DFT results

According to LDA, monoclinic Ag1 Au1 S4 Sn1 Sr1 (C2) (remark: doubtful: it includes the strain energy of another functional's geometry) has an energy of mixing from SrAu2SnS4 and SrAg2SnS4 in the I222 structure of 2.223 meV/atom.